Simulation summary

Within SevenNet-0 (machine-learned potential), YPdAuAg (I-4m2) (remark: doubtful: it relaxed to a cell whose proportions differ from the given one's by over 8%) is found to have a V/N of 19.6 A^3/atom.
A neutral V_Hf center (site 3 of 3) in a sheet of Hf3ZrS2Se6 (supercell of 36 atoms) was studied in HSE06 (remark: doubtful), where its CBM depth below vacuum equals 4.70 eV.